Within PBEsol on r2SCAN+rVV10 geometries, a free-standing (-201) film of 6 cation layers cut from β (C2/m) Ga2O3 (indexed on a 12.2 × 3.0 × 5.8 Å cell, 2×1 cell, with 2 × (O added as a peroxide) on each face per 45 Å² cell) (remark: not checked against measurements) is found to have a surface energy per unit area (mean of both faces, relative to the crystal and free O2 at 0 K) of 1.97 J m-2, an excess energy over bulk β (C2/m) and free O2 at 0 K of 460.4 meV per cation, a chemisorption energy per O from O2 as a peroxo species on the bare film (negative when favoured) of 1.483 eV and a magnitude of the vacuum potential step across the slab of 0.00 eV. the surface reaction RuCl* → Ru* + Cl* on the Al/Ru-terminated RuAl(110) surface was studied in harmonic transition-state theory on rev-vdW-DF2 (remark: this method missed its lab check on barriers), where its log10 of the forward rate constant in s⁻¹ at 200 °C equals 6.6, its log10 of the forward rate constant in s⁻¹ at 300 °C equals 7.6, its log10 of the forward rate constant in s⁻¹ at 400 °C equals 8.3 and its log10 of the reverse rate constant in s⁻¹ at 300 °C, per site at unit coverages equals 10.3. The reaction Si-O + NH3 → Si-NH2 + H-O of one molecule with one Si-O bond in vitreous HfSiO4 (attack on Si bonded to 4 O, cleaving one typical 1.62 Å bond to O that bridges 2 Si at 133°) was studied in r2SCAN+rVV10 (remark: not checked against measurements; a learned potential made the glass; other bonds change too; the search is unsure in glasses with a metal), where its energy of the pre-reaction complex relative to the gas-phase molecule and the bare glass equals -0.79 eV. the reaction NiCl2* + Si* → NiCl* + SiCl* on Ni/Si-terminated NiSi(010) (axes b < a < c) was studied in optB88-vdW//rev-vdW-DF2 (remark: this method puts whole depositions too far uphill), where its ΔE of reaction with adsorbates at infinite separation equals -0.62 eV.